First-principles data

SnS-type Si2SeTe monolayer, SiSe side up and SiTe side down (relaxed from a polar start) was studied in PBEsol (remark: not checked against measurements; another form is lower than the polar one), where its lattice constant along the armchair direction equals 4.107 Å, its zigzag lattice parameter a_zz equals 3.939 Å, its thickness measured from the bottom atomic plane to the top atomic plane equals 2.73 Å, its polar metal displacement (armchair direction) equals 0.285 Å and its electrostatic potential jump across the slab, top minus bottom vacuum equals -0.170 V. an interstitial O2 molecule in amorphous Ga2O3 was studied in HISS (remark: a learned potential made the glass; not checked against measurements; only 4 of 8 sites gave a value; it may sooner change its charge at most sites; a lower hop is often missed; one hop doesn't show how mobile it is; the sites that gave a value needn't be typical), where its σ of the lowest single-hop migration energy E_m of O2 over void-adjacent sites (q = 0) equals 0.80 eV. A Zn atom (bonded to 4 O; to 6 O without the defect; 2.51 Å from the defect) at an O vacancy (charge +2; the missing O was bonded to 2 Ga and 2 Zn; nearest metals Ga at 2.2 Å, Ga at 2.4 Å, Zn at 2.5 Å, Zn at 2.8 Å and Ga at 3.4 Å) in gallium zinc oxide (amorphous, 5 Ga per 1 Zn) was studied in HSE06 on r2SCAN geometries (remark: such values missed their lab check; a learned potential made the glass), where its QCC C_Q for Zn-67 equals -30.5 MHz. the reaction Sc(Me-amd)3* → Sc(Me-amd)2* + Me-amd* on Al/Sc-terminated Al3Sc(111) precovered with 3.4 C2H5 per nm² (2.03 nm² cell, Me-amd: N,N'-dimethylacetamidinate) was studied in harmonic transition-state theory on r2SCAN+rVV10//rev-vdW-DF2 (remark: the same calculation in rev-vdW-DF2 missed its lab check on clean surfaces' barriers; the saddle has no imaginary mode on a rigid slab; may be too fast, as any rise to the separated fragments isn't counted), where its log10(k_f/s⁻¹) at 200 °C equals 5.7, its log10(k_f/s⁻¹) at 300 °C equals 6.7, its log10(k_f/s⁻¹) at 400 °C equals 7.3 and its log10 of the reactive sticking probability at 300 °C, assuming no blocking by the layer equals -4.8. Within DD-r2SCAN, a Bi atom occupying an In lattice site in zinc blende InP (in its lowest form at each charge) is found to have a charge-state transition level (2+/+) referenced to the VBM of 0.24 eV, a dε(+2/+1)/dP, referenced to the VBM of 7 meV/GPa and a shift per unit pressure of the (+2/+1) trap depth measured from the conduction band edge, E_C − E_T of 81 meV/GPa. isolated Pt_ad on Ni(111) (biaxial tension, ε = 1.5%) was studied in r2SCAN+rVV10 (remark: not checked against measurements; the adatom is metastable, as it's lower once it enters or rearranges the surface), where its adatom migration barrier for hopping in the most favorable direction equals 0.121 eV. Within r2SCAN+rVV10 on rev-vdW-DF2 geometries, an ordered monolayer of the phosphonic acid C10H6F17O3P (R-PO(OH)2 → RPO3* + H2, R = 1H,1H,2H,2H-perfluorodecyl) on bare Ag(111) (3.47 molecules per nm², 1 per cell) (remark: this kind of calculation missed its lab check; such changes were mostly too negative) is found to have a work function shift ΔΦ on coating of 2.29 eV. Within rev-vdW-DF2, the band of the antisymmetric deformation of CH3 bonded to two Si (mixed with the antisymmetric deformation of CH3 bonded to N; the higher in wavenumber of 2 such; one mode per cell) at the reacting site after the step SiMe3(NMe2) → SiMe3* + NMe2* on Si3N4(0001) (β phase, clean surface) (1.5 nm² cell) (remark: not checked against measurements; the product may have lower forms) is found to have an IR band intensity per simulation cell (electric field along the surface normal) of 0.1 km/mol. N interstitial migration in Mo3Si (#223) (at the highest saddle for diffusion in three dimensions, N next to 1 Si and 3 Mo) was studied in r2SCAN, where its lower vibrational energy ħω of N perpendicular to the migration path (host atoms fixed) equals 58 meV and its higher vibrational energy ħω of N perpendicular to the migration path (host atoms fixed) equals 100 meV. Within r2SCAN on r2SCAN+rVV10 geometries, a surface Mg atom (bonded to 5 O, and to O of the adsorbate; 0.1 Å above the adsorbate-free surface's top heavy atom) beside intact adsorbed hexafluoroacetylacetone (enol) on MgO(100) (clean surface) (coverage 0.71 per nm²) (remark: at best metastable, as a reacted form is lower; a bond of the surface opens) is found to have a ground-state partial charge on Mg from Bader analysis of 1.68 e and a Bader charge on core-ionised Mg, counting the hole's positive charge of 2.29 e. Within harmonic transition-state theory on rev-vdW-DF2, the reaction CoCp2* + H* → Co(Cp)* + CpH* on Co(0001) (remark: this method missed its lab check on barriers; the path may rise further; a lower path, on which other bonds change too, may exist; an H atom lies under the surface at this top, so a lower path may exist; only an estimate, as no saddle converged) is found to have a 200 °C forward rate constant per site at unit coverages, log10(k/s⁻¹) of -1.3, a 300 °C forward rate constant per site at unit coverages, log10(k/s⁻¹) of 1.0, a 400 °C forward rate constant per site at unit coverages, log10(k/s⁻¹) of 2.6 and a log10 of the reverse rate coefficient in s⁻¹ per surface site at 300 °C, for unit coverages of the reacting species of -6.9. Within r2SCAN, a near-interface Si dangling bond (3 × N back bonds) with SH added, Si3N4 on polar GaN faces (1.0 Å into the amorphous Si3N4 from interface 2, the N face, (000-1), of GaN against Si3N4) (remark: one site in one model; one charge is only metastable; the glass itself may hold the carrier; a lower structure may be missing; the passivant also bonds to other atoms; the passivant doesn't stay bonded at the defect; the defect moves or rebonds away from this site; the same calculation in HSE06 missed its lab check) is found to have a (+3/+2) charge transition level above the VBM of GaN of 0.07 eV. Within PW6B95-D3(BJ)//ωB97X-D3(BJ), the gas-phase protolysis Ir(Me-amd)(CO)2 + HI → IrI(CO)2 + HMe-amd (HMe-amd: N,N'-dimethylacetamidine, Me-amd: N,N'-dimethylacetamidinate) (remark: the same calculation in ωB97M-V missed its lab check on transition metals' reaction enthalpies) is found to have a ΔH_rxn at 298 K of 40.7 kJ mol⁻¹. Within r2SCAN+rVV10, the reaction SiH2Cl2 → SiH2Cl* + Cl* (dissociative adsorption) on bare wurtzite ZnO(10-10) (1.34 nm² cell) (remark: not checked against measurements; the path is probably at a poor site) is found to have a reaction energy relative to the separated reactants of -2.50 eV. A C atom (bonded to 3 H and N; one of 8 alike) of intact adsorbed Hf(NMe2)4 on bare cubic TaN(100), distorted (coverage 0.65 per nm²) was studied in r2SCAN on r2SCAN+rVV10 geometries (remark: the thin slab distorts; the surface is metastable, as it has a lower form), where its ground-state partial charge on C from Bader analysis equals 0.46 e and its spread of the C 1s initial-state shifts across like atoms (highest minus lowest) equals 0.45 eV. Within binary-encounter-Bethe (BEB) theory on G0W0 levels//ωB97X-D3(BJ), gaseous HfCl2Br (name: bromodichlorohafnium) (remark: not checked against measurements) is found to have an electron-impact total ionization cross section (TICS) at 50 eV of 15.0 Å², an electron-impact total ionization cross section (TICS) at 70 eV of 15.3 Å², an electron-impact total ionization cross section (TICS) at 100 eV of 14.5 Å², an electron-impact total ionization cross section (TICS) at 200 eV of 11.0 Å², an electron-impact total ionization cross section (TICS) at 500 eV of 6.28 Å² and an electron-impact total ionization cross section (TICS) at 1000 eV of 3.75 Å².